{"formula": "hydroxylated ZrO₂(1̄11) in the monoclinic phase, with 4.5 bridging OH/nm²", "case": "H2O adsorbed on a full inhibitor layer of butanethiol (bound by BuSH + OH* → C4H9S* + H2O; 3.0 per nm²), simulation cell cross-section 1.33 nm²", "xc": "rev-vdW-DF2//r²SCAN+rVV10", "remark": "r2SCAN+rVV10 missed its lab check on layers' densities and losses", "molecular adsorption energy (negative if bound) [eV]": -0.79}
{"formula": "a-Al₂O₃ (7.2 OH/nm²)", "case": "bis(ethylbenzene)molybdenum adsorbed on a full inhibitor layer of butylphosphonic acid (bound by BuPO3H2 + OH* → PC4H10O3* + H2O; 5.4 per nm²), simulation cell cross-section 1.11 nm²", "xc": "HSE06-D3(BJ)//r²SCAN+rVV10", "remark": "not checked against measurements; crowded by its periodic images; one patch of a glass that a learned potential made; the reference layer relaxed to a lower form; the slab has a lower form", "molecular adsorption energy (negative if bound) [eV]": -0.80}
{"formula": "a-SiO₂ (4.1 OH/nm²)", "case": "HfCl4 adsorbed on a full inhibitor layer of butylphosphonic acid (bound by BuPO3H2 + OH* → PC4H10O3* + H2O; 3.4 per nm²), less one molecule per cell,, simulation cell cross-section 1.45 nm²", "xc": "rev-vdW-DF2//r²SCAN+rVV10", "remark": "not checked against measurements; one patch of a glass that a learned potential made; the slab has a lower form", "molecular adsorption energy (negative if bound) [eV]": -1.99}
{"formula": "a-Si₃N₄ with 4.3 NH₂/nm² and 4.3 NH/nm²", "case": "MoCl5 adsorbed on a full inhibitor layer of 2,2,6,6-tetramethyl-3,5-heptanedione (enol) (bound by Hthd + NH2* → C11H19O2* + NH3; 1.7 per nm²), less one molecule per cell,, simulation cell cross-section 1.16 nm²", "xc": "HSE06-D3(BJ)//r²SCAN+rVV10", "remark": "not checked against measurements; its electronic state is in doubt; one patch of a glass that a learned potential made; the adsorbed precursor is ionized, so this holds only at about one per cell; the reference layer relaxed to a lower form; the slab has a lower form", "molecular adsorption energy (negative if bound) [eV]": -1.08}
{"formula": "bare ruthenium(0001)", "case": "HfCl4 adsorbed on a full inhibitor layer of butanoic acid (bound by nPrCOOH → C4H7O2* + ½ H2; 6.3 per nm²), less one molecule per cell,, simulation cell cross-section 1.57 nm²", "xc": "r²SCAN+rVV10", "remark": "not checked against measurements", "molecular adsorption energy (negative if bound) [eV]": -0.34}
{"formula": "a-HfO₂ (6.7 OH/nm²)", "case": "methoxo(methyl)bis(methylcyclopentadienyl)hafnium adsorbed on a full inhibitor layer of (dimethylamino)trimethylsilane (bound by SiMe3(NMe2) + H* → SiC3H9* + C2H7N; 2.5 per nm²), less one molecule per cell,, simulation cell cross-section 1.19 nm²", "xc": "r²SCAN+rVV10", "remark": "not checked against measurements; one patch of a glass that a learned potential made", "molecular adsorption energy (negative if bound) [eV]": -1.13}
{"formula": "hydroxylated rutile SnO2(110), with 4.7 terminal OH and 4.7 bridging OH per nm²", "case": "(dimethylamino)trimethylsilane adsorbed, simulation cell cross-section 1.29 nm²", "xc": "r²SCAN+rVV10", "remark": "not checked against measurements; a lower, reacted state exists; sensitive to the slab's thickness", "molecular adsorption energy (negative if bound) [eV]": -0.79}
{"formula": "bare tungsten(110)", "case": "H2O adsorbed on a full inhibitor layer of hexamethyldisilazane (bound by SiMe3(NHSiMe3) → Si2C6H18N* + ½ H2; 2.0 per nm²), simulation cell cross-section 1.48 nm²", "xc": "optB88-vdW//r²SCAN+rVV10", "remark": "r2SCAN+rVV10 missed its lab check on layers' densities and losses; includes a rearrangement of the surface; some of the layer's molecules broke further as it was packed", "molecular adsorption energy (negative if bound) [eV]": -0.64}
{"formula": "a-Ta₂O₅ (4.7 OH/nm²)", "case": "MoO2Br2 adsorbed, simulation cell cross-section 1.27 nm²", "xc": "optB88-vdW//r²SCAN+rVV10", "remark": "not checked against measurements; includes a surface proton's move; one patch of a glass that a learned potential made; the slab has a lower form", "molecular adsorption energy (negative if bound) [eV]": -1.48}
{"formula": "pristine TiC(100)", "case": "MoO2Cl2 adsorbed, simulation cell cross-section 1.21 nm²", "xc": "r²SCAN+rVV10", "remark": "not checked against measurements", "molecular adsorption energy (negative if bound) [eV]": -3.62}
{"formula": "clean (001) surface of C54-TiSi₂", "case": "MoCl5 adsorbed on a full inhibitor layer of aniline (bound by aniline → C6H6N* + H*; 4.5 per nm²), simulation cell cross-section 1.57 nm²", "xc": "r²SCAN+rVV10", "remark": "not checked against measurements; the adsorbed precursor is ionized, so this holds only at about one per cell; the slab has a lower form", "molecular adsorption energy (negative if bound) [eV]": -0.92}
{"formula": "Si(110), with one H on each top Si atom", "case": "aniline adsorbed, 1.25 nm² cell", "xc": "HSE06-D3(BJ)//r²SCAN+rVV10", "remark": "not checked against measurements", "molecular adsorption energy (negative if bound) [eV]": -0.57}
{"formula": "bare TiN(100)", "case": "tricarbonyl(trimethylenemethane)ruthenium adsorbed on a full inhibitor layer of CF3COOH (bound by CF3COOH → C2O2F3* + ½ H2; 5.6 per nm²), 1.78 nm² cell", "xc": "optB88-vdW//r²SCAN+rVV10", "remark": "not checked against measurements; its electronic state is in doubt", "molecular adsorption energy (negative if bound) [eV]": -0.37}
{"formula": "Cu₂O(100) with bridging OH at an areal density of 5.6/nm², standing in for copper's native oxide", "case": "tricarbonyl(trimethylenemethane)ruthenium adsorbed on a full inhibitor layer of aniline (bound by aniline + OH* → C6H6N* + H2O; 4.2 per nm²), simulation cell cross-section 1.43 nm²", "xc": "rev-vdW-DF2//r²SCAN+rVV10", "remark": "not checked against measurements", "molecular adsorption energy (negative if bound) [eV]": -0.43}
{"formula": "Ge(100)-(2×1):H with one H per dimer atom", "case": "PH3 adsorbed, simulation cell cross-section 1.28 nm²", "xc": "ωB97M-V//r²SCAN+rVV10", "remark": "not checked against measurements", "molecular adsorption energy (negative if bound) [eV]": -0.30}
{"formula": "AlN(0001) with 3/4 ML NH₂ and 1/4 ML NH₃ on the top-layer Al atoms", "case": "bis(cyclopentadienyl)dihydridomolybdenum adsorbed, simulation cell cross-section 1.00 nm²", "xc": "ωB97M-V//r²SCAN+rVV10", "remark": "not checked against measurements; the polar slab has an unscreened field", "molecular adsorption energy (negative if bound) [eV]": -0.82}
{"formula": "bare molybdenum(110)", "case": "bis(cyclopentadienyl)dihydridomolybdenum adsorbed on a full inhibitor layer of (dimethylamino)trimethylsilane (bound by SiMe3(NMe2) → SiC5H14N* + ½ H2; 2.0 per nm²), simulation cell cross-section 1.54 nm²", "xc": "r²SCAN+rVV10", "remark": "not checked against measurements; it binds more strongly between the inhibitors", "molecular adsorption energy (negative if bound) [eV]": -0.65}
{"formula": "native oxide of molybdenum, modeled as amorphous MoO₃ with 4.1 OH per nm²", "case": "MoCl5 adsorbed on a full inhibitor layer of 3-hexyne (bound by hexyne + H* → C6H11*; 2.7 per nm²), less one molecule per cell,, simulation cell cross-section 1.46 nm²", "xc": "rev-vdW-DF2//r²SCAN+rVV10", "remark": "not checked against measurements; one patch of a glass that a learned potential made", "molecular adsorption energy (negative if bound) [eV]": -0.73}
{"formula": "a-TiO₂ (4.1 OH/nm²)", "case": "TiCl4 adsorbed on a full inhibitor layer of aniline (bound by aniline + OH* → C6H6N* + H2O; 2.7 per nm²), simulation cell cross-section 1.46 nm²", "xc": "r²SCAN+rVV10", "remark": "not checked against measurements; one patch of a glass that a learned potential made", "molecular adsorption energy (negative if bound) [eV]": -1.87}
{"formula": "bare copper(111)", "case": "methoxo(methyl)bis(methylcyclopentadienyl)hafnium adsorbed on a full inhibitor layer of aniline (bound by aniline → C6H6N* + ½ H2; 5.4 per nm²), less one molecule per cell,, simulation cell cross-section 1.48 nm²", "xc": "r²SCAN+rVV10", "remark": "not checked against measurements", "molecular adsorption energy (negative if bound) [eV]": -0.62}
{"formula": "bare cobalt(0001)", "case": "HfCl4 adsorbed on a full inhibitor layer of 3-hexyne (bound by hexyne → C6H9* + ½ H2; 3.4 per nm²), less one molecule per cell,, simulation cell cross-section 1.47 nm²", "xc": "r²SCAN+rVV10", "remark": "not checked against measurements", "molecular adsorption energy (negative if bound) [eV]": -0.66}